DFT results

Compound	Symmetry	Method	Theoretical largest eigenvalue gap in the neighborhood of the Fermi level [eV]	Theoretical energy separation between the highest filled and lowest empty states [eV]
YScInN$_{3}$	Imm2, orthorhombic	PBEsol	1.107	1.107